Computed values

amorphous Si3N4 with 4.3 NH2 and 4.3 NH per nm², reaction [C5H7O2]* + MoO2Cl2 → Cl* + [C5H7O2]MoO2Cl at a full inhibitor layer of acetylacetone (enol) (bound by Hacac + NH2* → C5H7O2* + NH3; 3.4 per nm²), 1.16 nm² cell, gas at 10 Pa / transition-state theory on optB88-vdW//r²SCAN+rVV10 (remark: not checked against measurements; a higher saddle may lie on the way; its edge-sharing tetrahedra may be unusually reactive; one patch of a glass that a learned potential made; the slab has a lower form; with estimated vibrations) / log10 of the net rate per site in s⁻¹, ignoring competing reactions (250 °C): -24.3 / log10 of the net rate per site in s⁻¹, ignoring competing reactions (400 °C): -18.9 / log10 of the net rate per site in s⁻¹, ignoring competing reactions (550 °C): -15.5
amorphous SiO2 after drying, with exposed, strained Si and a free OH coverage of 1.4 per nm², reaction O-H* + HfCl4 → O-HfCl3* + HCl at a full inhibitor layer of aniline (bound by aniline → C6H6N* + H*; 1.4 per nm²), 1.45 nm² cell, gas at 10 Pa / transition-state theory on r²SCAN+rVV10 (remark: not checked against measurements; one patch of a glass that a learned potential made; the slab has a lower form; with estimated vibrations) / log10 of the net rate per site in s⁻¹, ignoring competing reactions (150 °C): 4.1 / log10 of the net rate per site in s⁻¹, ignoring competing reactions (250 °C): 4.1 / log10 of the net rate per site in s⁻¹, ignoring competing reactions (350 °C): 3.8
bare Ru(0001) slab, reaction HfCp(NMe2)3 → C11H22HfN3* + H* (by C-H scission; HfCp(NMe2)3 = (cyclopentadienyl)tris(dimethylamido)hafnium) at a full inhibitor layer of benzaldehyde (bound by benzaldehyde → C7H5O* + ½ H2; 2.5 per nm²), less one molecule per cell,, 1.57 nm² cell, gas at 10 Pa / transition-state theory on r²SCAN+rVV10 (remark: not checked against measurements; an unconfirmed saddle; assumes that the H is carried off; with estimated vibrations) / log10 of the net rate per site in s⁻¹, ignoring competing reactions (150 °C): 0.8 / log10 of the net rate per site in s⁻¹, ignoring competing reactions (250 °C): -0.7 / log10 of the net rate per site in s⁻¹, ignoring competing reactions (350 °C): -1.6
clean TiN (100) facet, reaction RuO4 → RuO3* + O* at a full inhibitor layer of N,N-dimethylaniline (bound by PhNMe2 → C8H10N* + ½ H2; 2.2 per nm²), less one molecule per cell,, 1.78 nm² cell, gas at 10 Pa / transition-state theory on rev-vdW-DF2//r²SCAN+rVV10 (remark: not checked against measurements; from a constrained structure, not a true saddle; its electronic state is in doubt; other bonds change too; with estimated vibrations) / log10 of the net rate per site in s⁻¹, ignoring competing reactions (150 °C): 4.3 / log10 of the net rate per site in s⁻¹, ignoring competing reactions (250 °C): 4.3 / log10 of the net rate per site in s⁻¹, ignoring competing reactions (350 °C): 4.2
pristine amorphous Al2O3, reaction MoCl5 → MoCl4* + Cl*, 1.11 nm² cell, gas at 10 Pa / transition-state theory on rev-vdW-DF2//r²SCAN+rVV10 (remark: this method missed its lab check on sticking probabilities; an upper limit; no saddle was found; one patch of a glass that a learned potential made; the adsorbed molecule has a nearly broken bond) / log10 of the net rate per site in s⁻¹, ignoring competing reactions (150 °C): 4.2 / log10 of the net rate per site in s⁻¹, ignoring competing reactions (250 °C): 4.1 / log10 of the net rate per site in s⁻¹, ignoring competing reactions (350 °C): 4.1 / log10 of the net rate per site in s⁻¹, ignoring competing reactions (450 °C): 4.1
bare Cu(111) slab, reaction [C4H9S]* + MoCl5 → Cl* + [C4H9S]MoCl4 at a full inhibitor layer of butanethiol (bound by BuSH → C4H9S* + ½ H2; 6.1 per nm²), less one molecule per cell,, 1.48 nm² cell, gas at 10 Pa / transition-state theory on rev-vdW-DF2//r²SCAN+rVV10 (remark: not checked against measurements; each molecule is taken to wait as the bound ion; from a constrained structure, not a true saddle; the adsorbed precursor is ionized, so this holds only at about one per cell; the top may be a constrained point on the way into the layer; with estimated vibrations) / log10 of the net rate per site in s⁻¹, ignoring competing reactions (250 °C): 4.1 / log10 of the net rate per site in s⁻¹, ignoring competing reactions (400 °C): 3.5 / log10 of the net rate per site in s⁻¹, ignoring competing reactions (550 °C): 2.9
bare W(110) slab, reaction [C4H7O]* + Hf(OtBu)4 → OtBu* + [C4H7O]Hf(OtBu)3* (Hf(OtBu)4 = tetrakis(tert-butoxo)hafnium) at a full inhibitor layer of butanal (bound by butanal → C4H7O* + ½ H2; 4.0 per nm²), 1.48 nm² cell, gas at 10 Pa / transition-state theory on optB88-vdW//r²SCAN+rVV10 (remark: not checked against measurements; from a constrained structure, not a true saddle; the final products' energy is unknown; with estimated vibrations) / log10 of the net rate per site in s⁻¹, ignoring competing reactions (150 °C): -51.4 / log10 of the net rate per site in s⁻¹, ignoring competing reactions (250 °C): -43.0 / log10 of the net rate per site in s⁻¹, ignoring competing reactions (350 °C): -37.2
hydrogen-passivated Si0.5Ge0.5(100)-(2×1) surface with a single H on every dimer atom, reaction Si-H* + BCl3 → Si-Cl* + BHCl2, 1.22 nm² cell, gas at 10 Pa / transition-state theory on rev-vdW-DF2//r²SCAN+rVV10 (remark: this method missed its lab check on sticking probabilities; one random arrangement of the alloy; with estimated vibrations) / log10 of the net rate per site in s⁻¹, ignoring competing reactions (150 °C): -3.8 / log10 of the net rate per site in s⁻¹, ignoring competing reactions (250 °C): -3.0 / log10 of the net rate per site in s⁻¹, ignoring competing reactions (350 °C): -2.5 / log10 of the net rate per site in s⁻¹, ignoring competing reactions (450 °C): -2.0
hydroxylated monoclinic ZrO2(-111), with 4.5 bridging OH per nm², reaction C4H12NOSi* + H* → C4H13NOSi at a full inhibitor layer of bis(dimethylamino)dimethylsilane (bound by SiMe2(NMe2)2 + H* → SiC4H12N* + C2H7N; 2.3 per nm²), 1.33 nm² cell / transition-state theory on ωB97M-V//r²SCAN+rVV10 (remark: r2SCAN+rVV10 missed its lab check on layers' densities and losses) / log10 of the net rate per site in s⁻¹, ignoring competing reactions (150 °C): -10.6 / log10 of the net rate per site in s⁻¹, ignoring competing reactions (250 °C): -4.6 / log10 of the net rate per site in s⁻¹, ignoring competing reactions (350 °C): -0.6 / log10 of the net rate per site in s⁻¹, ignoring competing reactions (450 °C): 2.3
a-HfO2 slab with 6.7 surface OH per nm², reaction O-H* + Hf(NMe2)4 → O-Hf(NMe2)3* + HNMe2 (Hf(NMe2)4 = tetrakis(dimethylamido)hafnium) at a full inhibitor layer of butylphosphonic acid (bound by BuPO3H2 + OH* → PC4H10O3* + H2O; 3.3 per nm²), 1.19 nm² cell, gas at 10 Pa / transition-state theory on HSE06-D3(BJ)//r²SCAN+rVV10 (remark: not checked against measurements; from a constrained structure, not a true saddle; one patch of a glass that a learned potential made; with estimated vibrations) / log10 of the net rate per site in s⁻¹, ignoring competing reactions (150 °C): -27.0 / log10 of the net rate per site in s⁻¹, ignoring competing reactions (250 °C): -23.3 / log10 of the net rate per site in s⁻¹, ignoring competing reactions (350 °C): -20.7